First-principles data

Q: What does r2SCAN meta-GGA give for ordered SrAu5Al0.5Ga0.5 in P-4m2 (under uniaxial strain of -2% in the [001] direction)?
A: The volume per atom is 20 Å3/atom.

Task: estimate the PET-OMat-S (machine-learned potential) result for BiFe5Se4 in Immm (remark: not the ground state).
Answer: formation enthalpy 0.2 eV atom⁻¹

Q: What does HSE06 hybrid DFT give for In3MnSr in Pm-3m (+2% [001] uniaxial strain, lateral dimensions fixed)?
A: The largest on-site spin moment is 3.747 Bohr magnetons.

Q: What does TPSS give for Li2NaRh3Se6 in R-3 (remark: doubtful: it includes the strain energy of another functional's geometry)?
A: The formation enthalpy is -0.7 eV atom⁻¹.

Q: What does PET-OMAD-S (machine-learned potential) give for Cd2N3Ta in C2/m (under uniaxial strain of +2.4% in the [100] direction)?
A: The strain energy E_s is 4.467 meV per atom and the uniaxial normal stress (compression negative) is 4.705 GPa.

Q: What does DFT (PBEsol) give for Co4Mo3Sn2 in P-3m1?
A: The DOS within ~0.2 eV of E_F is 1.094 states/eV per atom, the spin polarization P close to the Fermi level is -28.63 % and the largest on-site spin moment is 1.327 Bohr magnetons.

Task: estimate the HSE06 hybrid DFT result for Au2BiCs4P in Amm2.
Answer: mass per unit volume 5.958 g/cm^3, nearest-neighbor distance averaged over all atoms 3.086 angstrom, lattice parameter along the a axis 7.209 angstrom, lattice parameter b 11.49 angstrom and cell length c 7.840 angstrom

Q: What does r2SCAN meta-GGA give for Co2Cu7Sn3 in P3m1?
A: The magnetic moment is 0.2 μB per atom.

Q: What does PET-OMat-S (machine-learned potential) give for GeSb2Te4 (GST-124) in I-4m2?
A: The volume per atom is 32 Å3/atom.

Task: estimate the HSE06 hybrid DFT result for BaCuAlF6 in P312 (at 1.5 GPa).
Answer: calculated direct gap E_g,dir 3.488 eV

Q: What does DFT (PBEsol) give for In2S8Zn5 in I-4m2 (under uniaxial strain of -0.8% in the [110] direction)?
A: The average electron effective mass is 0.17 m0.

Task: estimate the r2SCAN+D3(BJ) result for HfMo2O10Sn in P-1.
Answer: volume per atom 15 Å3/atom

Task: estimate the DFT (PBEsol) result for O8PbZn7 in P3m1 (under biaxial strain of +3% in the (0001) plane).
Answer: volume per atom 13 Å3/atom

Task: estimate the N12 result for Hf2AlC MAX phase in P63/mmc.
Answer: DOS within ~0.2 eV of E_F 0.268 states/eV per atom, arithmetic mean of the Voigt and Reuss shear moduli 110.7 GPa, E_Hill 267.6 GPa, elastic constant C11 322.6 GPa, elastic constant C12 73.52 GPa and elastic constant C13 81.05 GPa

Q: What does r2SCAN meta-GGA give for rhombohedral potassium niobium oxide in R3m (under biaxial strain of -4.5% in the (11-20) plane) (remark: doubtful)?
A: The hole effective mass m_h* harmonically averaged over directions is 1.444 m0.

Q: What does TASK give for Sc2FeCo3 in R-3m?
A: The DOS within ~0.2 eV of E_F is 0.644 states/eV per atom, the spin polarization P close to the Fermi level is -59.67 % and the largest on-site spin moment is 2.637 Bohr magnetons.